Computed values

formula	symmetry	case	theory	remark	result
alpha-quartz SiO2	P3221	B_Si–As_Si pair, charge +1, spin 1/2, about C1 symmetry, nucleus: O with 1 B at 1.49 Å and 1 Si at 1.70 Å, with the most spin	DD-PBE0 on HSE06 geometries	HSE06, which gave the structure, may spread the hole too far	isotropic ¹⁷O hyperfine coupling a -64.0 MHz; axial ¹⁷O hyperfine coupling b (A∥ = a + 2b) -103 MHz; quadrupole coupling eQVzz/h of ¹⁷O 9.84 MHz; net spin on the atom (in its Voronoi cell) 0.633 electrons
ZnO	-	N_O center, charge +2, spin 1/2, about Cs symmetry, nucleus: O with 4 Zn at 1.96 to 1.99 Å, 3.28 Å from the atom with the most spin, mean of 2 alike	r²SCAN on HSE06 geometries	this charge is never the stable one; in a test radical the isotropic part was over 25% off the all-electron value	isotropic ¹⁷O hyperfine coupling a -10.1 MHz; axial ¹⁷O hyperfine coupling b (A∥ = a + 2b) -3.62 MHz
α-Al2O3	R-3c	H_i–N_O pair, charge +1, spin 1/2, about C1 symmetry, nucleus: O with 4 Al at 1.86 to 1.99 Å, 2.74 Å from the atom with the most spin	PBEsol on HSE06 geometries	-	isotropic ¹⁷O hyperfine coupling a -3.51 MHz; axial ¹⁷O hyperfine coupling b (A∥ = a + 2b) -9.18 MHz; quadrupole coupling eQVzz/h of ¹⁷O 1.72 MHz; net spin on the atom (in its Voronoi cell) 0.056 electrons
monoclinic HfO2	P21/c	Y on Hf's site, charge +1, spin 1, about C1 symmetry, nucleus: O with 2 Hf at 2.14 to 2.17 Å and 1 Y at 2.36 Å, with the most spin	PBEsol on HSE06 geometries	a lower, rearranged state exists	isotropic ¹⁷O hyperfine coupling a -9.59 MHz; axial ¹⁷O hyperfine coupling b (A∥ = a + 2b) -37.6 MHz; quadrupole coupling eQVzz/h of ¹⁷O -8.46 MHz; net spin on the atom (in its Voronoi cell) 0.512 electrons
ordered Hf0.5Zr0.5O2	Pc	H_i center, polar orthorhombic phase, Hf and Zr in alternate (001) planes, charge 0, spin 1/2, about C1 symmetry, nucleus: O with 2 Zr at 2.12 to 2.29 Å and 2 Hf at 2.13 to 2.20 Å, 2.29 Å from the atom with the most spin	PBEsol on HSE06 geometries	this charge is never the stable one	isotropic ¹⁷O hyperfine coupling a -3.77 MHz; axial ¹⁷O hyperfine coupling b (A∥ = a + 2b) -2.77 MHz; quadrupole coupling eQVzz/h of ¹⁷O -1.27 MHz; net spin on the atom (in its Voronoi cell) 0.028 electrons
hexagonal La2O3	-	V_O center, charge +1, spin 1/2, on the O site with 6 La at a mean 2.73 Å, about D3d symmetry, nucleus: O with 4 La at 2.36 to 2.48 Å, 2.36 Å from the atom with the most spin, mean of 6 alike	r²SCAN on HSE06 geometries	in a test radical the isotropic part was over 25% off the all-electron value	isotropic ¹⁷O hyperfine coupling a -2.85 MHz; axial ¹⁷O hyperfine coupling b (A∥ = a + 2b) -1.07 MHz
MgO	Fm-3m	N on O's site, charge +2, spin 1/2, about C2v symmetry, nucleus: O with 6 Mg at 2.10 to 2.16 Å, 2.72 Å from the atom with the most spin, mean of 4 alike	PBEsol on HSE06 geometries	this charge is never the stable one	isotropic ¹⁷O hyperfine coupling a -1.61 MHz; axial ¹⁷O hyperfine coupling b (A∥ = a + 2b) -5.74 MHz; net spin on the atom (in its Voronoi cell) 0.035 electrons
GaAs	-	O_As center, charge 0, spin 1/2, about C3v symmetry, nucleus: O with 3 Ga at 2.01 Å, part of the defect, 3.03 Å from the atom with the most spin	hybrid DFT (HSE06)	this charge is never the stable one	isotropic ¹⁷O hyperfine coupling a -141 MHz; axial ¹⁷O hyperfine coupling b (A∥ = a + 2b) -5.96 MHz; quadrupole coupling eQVzz/h of ¹⁷O 7.10 MHz; field-gradient asymmetry η 0.00; net spin on the atom (in its Voronoi cell) 0.086 electrons; net s spin on the atom (in its PAW sphere) 0.015 electrons
HfSiO4	I41/amd	vacancy of Hf, charge -1, spin 1/2, about C1 symmetry, nucleus: O with 1 Si at 1.63 Å and 2 Hf at 2.11 to 2.33 Å, 2.74 Å from the atom with the most spin	DD-PBE0 on HSE06 geometries	this charge is never the stable one	isotropic ¹⁷O hyperfine coupling a -6.80 MHz; axial ¹⁷O hyperfine coupling b (A∥ = a + 2b) -5.60 MHz; quadrupole coupling eQVzz/h of ¹⁷O 2.91 MHz; net spin on the atom (in its Voronoi cell) 0.029 electrons
bixbyite In2O3	-	N_i center, charge +1, spin 1, about C1 symmetry, nucleus: O with 4 In at 2.16 to 2.26 Å, 2.78 Å from the atom with the most spin	hybrid DFT (HSE06)	-	isotropic ¹⁷O hyperfine coupling a -6.70 MHz; axial ¹⁷O hyperfine coupling b (A∥ = a + 2b) -2.20 MHz; quadrupole coupling eQVzz/h of ¹⁷O 2.10 MHz; field-gradient asymmetry η 0.39; net spin on the atom (in its Voronoi cell) 0.039 electrons; net s spin on the atom (in its PAW sphere) 0.002 electrons
monoclinic ZrO2	P21/c	La on Zr's site, charge +1, spin 1, about C1 symmetry, nucleus: O with 2 Zr at 2.05 to 2.24 Å, 1 O at 2.29 Å and 1 La at 2.36 Å, with the most spin, mean of 2 alike	r²SCAN on HSE06 geometries	a lower, rearranged state exists; in a test radical the isotropic part was over 25% off the all-electron value	isotropic ¹⁷O hyperfine coupling a -39.7 MHz; axial ¹⁷O hyperfine coupling b (A∥ = a + 2b) -37.5 MHz